First-principles data

We ran r2SCAN on LaMoO4 (space group C2/c) and found that its shear modulus is 52 GPa and its Young's modulus is 137 GPa.

We ran r2SCAN on Mg2OS (space group Pmmn) and found that its shear modulus is 64 GPa and its Young's modulus is 158 GPa.

When Ta3Cr8Al (space group P3m1) is calculated with r2SCAN, the shear modulus is 93 GPa and the Young's modulus is 246 GPa.

We ran r2SCAN on YIn (space group Cmcm) and found that its shear modulus is 34 GPa and its Young's modulus is 85 GPa.